Calculated properties

- K2AgSb (R3m): r2SCAN+rVV10 formation energy -0.39 eV/atom
- TaMoH3 (P4/nmm): r2SCAN highest vibration at Γ, without the longitudinal shift 1365 cm⁻¹, lowest optical vibration 87 cm⁻¹, frequency of H in step with its own copies 1257 cm⁻¹